DFT results

Sc₃AsS₂ [P3̄m1, No. 164] | DFT-r2SCAN | nearest neighbours (Sc–S) 2.63 Å | nearest neighbours (Sc–As) 2.67 Å
Bi₂(SeO₃)₂(SeO₄) [C2/c, No. 15] | DFT-r2SCAN | nearest neighbours (Se–O) 1.65 Å | nearest neighbours (Bi–O) 2.21 Å
2H-molybdenum(IV) selenide | r2SCAN+rVV10 | nearest neighbours (Mo–Se) 2.53 Å
Cu2PuBr8 [C2/m] | r2SCAN+rVV10 | nearest neighbours (Cu–Br) 2.35 Å | nearest neighbours (Pu–Br) 2.76 Å
CoTa₂Se₆ [P1̄, No. 2] | r2SCAN+rVV10 | nearest neighbours (Co–Se) 2.33 Å | nearest neighbours (Ta–Se) 2.59 Å
m-hafnium dioxide | DFT-r2SCAN | nearest neighbours (Hf–O) 2.04 Å
Nb₃SeI₇ [P3m1, No. 156] | r2SCAN+rVV10 | nearest neighbours (Nb–Se) 2.53 Å | nearest neighbours (Nb–I) 2.74 Å
InGeTe2 [R-3m] | r2SCAN+rVV10 | nearest neighbours (Ge–Te) 2.98 Å | nearest neighbours (In–Te) 3.08 Å
sinoite (disilicon dinitride oxide) | DFT-r2SCAN | nearest neighbours (Si–O) 1.62 Å | nearest neighbours (Si–N) 1.72 Å
monoclinic Cu₂SiS₃ | DFT-r2SCAN | nearest neighbours (Si–S) 2.10 Å | nearest neighbours (Cu–S) 2.27 Å
TiTeSe [P3m1, No. 156] | r2SCAN+rVV10 | nearest neighbours (Ti–Se) 2.53 Å | nearest neighbours (Ti–Te) 2.78 Å
PtSnO₄ [C2/m, No. 12] | r2SCAN+rVV10 | nearest neighbours (Pt–O) 2.02 Å | nearest neighbours (Sn–O) 2.10 Å
magnesium indium telluride (MgIn₂Te₄) [R3̄m, No. 166] | r2SCAN+rVV10 | nearest neighbours (In–Te) 2.71 Å | nearest neighbours (Mg–Te) 2.93 Å
HgPdBr₄ [P2₁/c, No. 14] | r2SCAN+rVV10 | nearest neighbours (Pd–Br) 2.44 Å | nearest neighbours (Hg–Br) 2.71 Å
CoTi4S8 [C2/m] | DFT-r2SCAN | nearest neighbours (Ti–S) 2.40 Å | nearest neighbours (Co–S) 2.41 Å
Ba₃V₂O₇ [I4/mmm, No. 139] | r2SCAN+U | nearest neighbours (V–O) 1.83 Å | nearest neighbours (Ba–O) 2.69 Å
Mg₃Ta₆O₁₁ [P3̄m1, No. 164] | DFT-r2SCAN | nearest neighbours (Mg–O) 1.98 Å | nearest neighbours (Ta–O) 2.08 Å
indium orthovanadate (InVO₄) [Cmcm, No. 63] | DFT-r2SCAN | nearest neighbours (V–O) 1.66 Å | nearest neighbours (In–O) 2.14 Å
gamma-TiAl [P4/mmm] | DFT-r2SCAN | nearest neighbours (Al–Al) 2.81 Å | nearest neighbours (Ti–Ti) 2.81 Å
CoCrCl₆ [C2, No. 5] | r2SCAN+U+rVV10 | nearest neighbours (Co–Cl) 2.26 Å | nearest neighbours (Cr–Cl) 2.34 Å
V2O3 [C2/c] | r2SCAN+U | nearest neighbours (V–O) 1.94 Å
La₂NiIrO₆ [P2₁/c, No. 14] | DFT-r2SCAN | nearest neighbours (Ir–O) 2.00 Å | nearest neighbours (Ni–O) 2.03 Å | nearest neighbours (La–O) 2.41 Å
La₄Ti₅Si₄O₂₂ [C2/m, No. 12] | r2SCAN+U | nearest neighbours (Si–O) 1.59 Å | nearest neighbours (Ti–O) 1.96 Å | nearest neighbours (La–O) 2.46 Å
Mg₂ZnSeS₂ [Cmc2₁, No. 36] | DFT-r2SCAN | nearest neighbours (Zn–S) 2.35 Å | nearest neighbours (Mg–S) 2.45 Å | nearest neighbours (Zn–Se) 2.46 Å
ZnSnF6 [R-3] | DFT-r2SCAN | nearest neighbours (Sn–F) 1.97 Å | nearest neighbours (Zn–F) 2.02 Å
orthorhombic kappa-gallia | DFT-r2SCAN | nearest neighbours (Ga–O) 1.82 Å
BiMoO₄ [Cmcm, No. 63] | r2SCAN+U | nearest neighbours (Mo–O) 1.88 Å | nearest neighbours (Bi–O) 2.24 Å
MoSi2-type Ti2Pd [I4/mmm] | DFT-r2SCAN | nearest neighbours (Ti–Pd) 2.73 Å
In₃SeF₇ [P3m1, No. 156] | r2SCAN+rVV10 | nearest neighbours (In–F) 2.08 Å | nearest neighbours (In–Se) 2.60 Å
Ca₂Pd₅Cu₂In [P4/mbm, No. 127] | DFT-r2SCAN | nearest neighbours (Pd–Cu) 2.53 Å | nearest neighbours (Ca–Cu) 2.72 Å | nearest neighbours (Pd–In) 2.82 Å
Ca2Cu3 [P-3m1] | r2SCAN+rVV10 | nearest neighbours (Cu–Cu) 2.41 Å | nearest neighbours (Ca–Cu) 2.81 Å
rock-salt thulium monoarsenide [Fm3̄m, No. 225] | DFT-r2SCAN | nearest neighbours (Tm–As) 2.86 Å